Within HSE06@PBE, SbY3O6 (space group R3) is found to have a calculated smallest valence-to-conduction band gap at the same k-point of 4.118 eV.
ordered AlP₀.₅As₀.₅ (space group No. 160) ((0001) biaxial strain, ε = +2%) was studied in GW (G₀W₀@PBE), where its calculated smallest valence-to-conduction band gap at the same k-point equals 2.684 eV.
Within GGA-PBE, AlYN₂ (space group No. 123) (keeping the ScAlN₂ lattice) is found to have a calculated smallest valence-to-conduction band gap at the same k-point of 0.345 eV.
GeSn2N4 (space group Pm) (at 4 GPa) was studied in HSE06+D3(BJ), where its calculated smallest valence-to-conduction band gap at the same k-point equals 1.856 eV.
ordered PbHf₀.₅Ti₀.₅O₃ (space group No. 25) ((001) biaxial strain, ε = +0.5%) was studied in HSE, where its calculated smallest valence-to-conduction band gap at the same k-point equals 3.660 eV.
Within GW (G₀W₀@PBEsol), 1T-HfS₂ (space group No. 164) (uniaxial strain ∥ [11̄00]: -1%) is found to have a calculated smallest valence-to-conduction band gap at the same k-point of 2.652 eV.
Ga4AlSb5 (space group I-4) was studied in HSE06@PBE, where its calculated smallest valence-to-conduction band gap at the same k-point equals 0.988 eV. When Al0.2Ga0.8Sb (alloy, F-43m) is measured, the band gap is 0.94 eV (300 K, cast ingot, p-type 8.6e17 to 2.8e18 cm-3, optical).
Within GGA-PBE, ordered Hf₀.₂₅Ti₀.₇₅O₂ (space group No. 8) is found to have a calculated smallest valence-to-conduction band gap at the same k-point of 2.576 eV.